DFT results

Formula & Case & Functional & Remark & ⁷¹Ga quadrupole coupling constant (C_Q) [MHz] \\
\hline
a-InGaZnO₄ cooled at a rate of 3 × 10¹² K/s & Ga atom (bonded to 4 O; 3.48 Å from the defect) at interstitial H (charge -1; as a hydroxyl; nearest metals Ga at 2.6 Å, Ga at 2.6 Å, Zn at 3.1 Å, Zn at 3.1 Å and Zn at 3.2 Å) & LAK on r2SCAN geometries & such values missed their lab check; a learned potential made the glass; metals trap two of the electrons, and in HSE06 such forms are almost never as stable as charge +1; includes a lasting rearrangement of the glass & 17.9 \\